Simulation summary

Q: What does RPBE//rev-vdW-DF2 give for Al(CH3)3 on F-precovered Ru(0001) (11.8 F/nm²) (in-plane cell area 1.02 nm²) (remark: the same calculation in rev-vdW-DF2 missed its lab check on clean surfaces; it may split as it lands; an adsorbed state may be short-lived; it binds differently on the clean surface)?
A: The weakening of adsorption relative to the clean surface (positive if weaker) is 0.68 eV.

Q: What does r2SCAN+rVV10 give for Mg+Nb co-substituted HfO2 with the tetragonal P42/nmc structure (cation-site fractions: 3.12% Mg, 6.25% Nb) (zero pressure, one Hf29Nb2MgO64 SQS)?
A: The volume/cation is 32.95 Å^3.

Q: What does rev-vdW-DF2 give for the reaction CH3CH2I* → C2H5* + I* on Mo(110) precovered with 2.7 CH2CHCH2 per nm² (1.12 nm² cell)?
A: The transition-state C–I bond length for the bond being broken is 2.83 Å, the imaginary frequency of the transition state (magnitude, rigid slab) is 140 cm^-1, the net Bader charge of the adsorbate at the transition state is -0.47 e and the ΔZPE‡ (forward) is -0.05 eV.

Q: What does HSE06-D3(BJ)//r2SCAN+rVV10 give for the ligand transfer F* + AlCl(CH3)2 → CH3* + AlFCl(CH3), which hands CH3 to a top Zr atom (originally bonded to 6 F) on β-ZrF4(-111) (1.80 nm² cell) (remark: r2SCAN+rVV10 missed its lab check on barriers; a higher saddle may lie on the way; a lower path may exist; the barrier may be largely the molecule's release from another site)?
A: The E_a from the adsorbed state is 0.53 eV, the E_TS relative to the separated reactants is -0.73 eV and the reverse barrier from the adsorbed products is 0.43 eV.

Q: What does DFT-PBEsol give for the band of the torsion of CH3 bonded to N (mixed with the skeletal bend at N bonded to two C and Hf; the 2nd highest in wavenumber of 3 such; one mode per cell) at the reacting site after the step SiMe2(NMe2)2 → SiMe2(NMe2)* + NMe2* on bare monoclinic HfO2(-111) (1.3 nm² cell) (remark: such values missed their lab check in r2SCAN+rVV10; the product may have lower forms)?
A: The harmonic frequency is 319 cm^-1.

Task: estimate the BEEF-vdW on rev-vdW-DF2 geometries result for an ordered monolayer of the carboxylic acid C7H5F9O2 (R-COOH → RCOO* + ½ H2, R = 1H,1H,2H,2H-perfluorohexyl) on clean TiN(100) surface (coverage 3.2 molecules nm⁻², 2 per surface cell) (remark: not checked against measurements).
Answer: energy of reaction per attached molecule starting from the unfunctionalised substrate and the gas (negative if downhill) -2.44 eV and work function Φ of the uncoated substrate 3.15 eV

Task: estimate the PBEsol on HSE06 geometries result for interstitial Co in sapphire (aluminum(III) oxide) (charge 0, spin 1/2, about C1 symmetry, nucleus: O with 4 Al at 1.82 to 2.22 Å and 1 Co at 1.97 Å, 1.97 Å from the atom with the most spin) (remark: this charge is never the stable one).
Answer: isotropic ¹⁷O HFCC -9.21 MHz, ¹⁷O anisotropic HFCC A_aniso (A∥ = A_iso + 2A_aniso) -5.44 MHz, oxygen-17 quadrupole coupling constant (QCC) 1.10 MHz and Voronoi atomic spin population ρ 0.024 electrons

Task: estimate the DD-PBE0 on HSE06 geometries result for Pb incorporated on the Mg sublattice in rock-salt magnesium monoxide (charge +1, spin 1/2, about Oh symmetry, nucleus: Mg with 6 O at 2.03 to 2.11 Å, 4.27 Å from the atom with the most spin, mean of 6 alike) (remark: the isotropic part lacks core polarization).
Answer: ²⁵Mg Fermi contact term a_iso -3.56 MHz and b(²⁵Mg) = (A∥ − a)/2 -0.39 MHz